DFT results

intermetallic La$_{3}$In$_{2}$Al [P$\bar{3}$m1] by r2SCAN meta-GGA -> imaginary part of the dielectric constant due to interband transitions at 0.5 eV 9.3, imaginary part of the dielectric constant due to interband transitions at 0.75 eV 30, imaginary part of the dielectric constant due to interband transitions at 1 eV 52, imaginary part of the dielectric constant due to interband transitions at 1.25 eV 48, imaginary part of the dielectric constant due to interband transitions at 1.5 eV 38, imaginary part of the dielectric constant due to interband transitions at 2 eV 21